Simulation summary

Calculations on solid Cr(C10H12O)(CO)3 (C10H12O has SMILES OC1CCCc2ccccc21) (molecular crystal, space group P21/c, 8 formula units per primitive cell) with rev-vdW-DF2 yield an average chromium–carbon bond length of 2.094 Å, a shortest intermolecular oxygen–hydrogen contact distance of 1.76 Å, a shortest intermolecular carbon–hydrogen contact distance of 2.61 Å, a shortest intermolecular d(O···O) of 2.74 Å and a shortest intermolecular chromium–carbon contact distance of 4.33 Å.